Simulation summary

Formula; Symmetry; System; Functional; Remark; Result
SnPb3F4Br4; Cm; +1.6% axial strain in the [010] direction; rVV10; -; lowest optical phonon at the zone centre (negative if imaginary) 32.90 cm⁻¹
NbWGe2Si2; P4mm; -; PET-OMAD-S (machine-learned potential); -; lowest optical phonon at the zone centre (negative if imaginary) 125.7 cm⁻¹
ordered V2BSn0.5Ge0.5; P-6m2; -; PET-MAD-S 1.6 (machine-learned potential); -; lowest optical phonon at the zone centre (negative if imaginary) 96.02 cm⁻¹
Zr3TiO8; P-43m; -0.8% biaxial strain in the (001) plane; DFT-PBEsol; -; "lowest optical phonon at the zone centre (negative if imaginary) 141.4 cm⁻¹; mean electronic relative permittivity 5.852; long-wavelength refractive index (mean over directions) 2.419; birefringence (extraordinary less ordinary index) -0.003"
ordered Ta0.5Nb0.5VO5; Amm2; -; PET-OMat-S (machine-learned potential); -; lowest optical phonon at the zone centre (negative if imaginary) 24.46 cm⁻¹
PtNiGe2Si2; R-3m; +1.2% uniaxial strain along [0001]; DFT-PBEsol; -; lowest optical phonon at the zone centre (negative if imaginary) 57.37 cm⁻¹
Sr2Zn3Ge; R-3m; -; SevenNet-l3i5 (machine-learned potential); doubtful: it relaxed to a cell whose proportions differ from the given one's by over 8%; lowest optical phonon at the zone centre (negative if imaginary) -41.12 cm⁻¹
VAu; P4/nmm; at 16 GPa; MACE-MPA-0 (machine-learned potential); doubtful: it relaxed to a cell whose proportions differ from the given one's by over 8%; lowest optical phonon at the zone centre (negative if imaginary) 103.6 cm⁻¹
Ba2Cd2O2SeTe; P3m1; -; DFT-PBEsol; -; lowest optical phonon at the zone centre (negative if imaginary) 38.14 cm⁻¹
Y6C3Se2S; C2/m; at a pressure of 4.5 GPa; DFT-PBEsol; -; lowest optical phonon at the zone centre (negative if imaginary) 130.3 cm⁻¹
ordered In0.6Al0.4P0.6Sb0.4; R3m; using the In3Al2As3Sb2 cell parameters; DFT-PBEsol; -; lowest optical phonon at the zone centre (negative if imaginary) 31.71 cm⁻¹
RbO3Cl; R3m; -; DFT (r2SCAN); -; lowest optical phonon at the zone centre (negative if imaginary) 82.70 cm⁻¹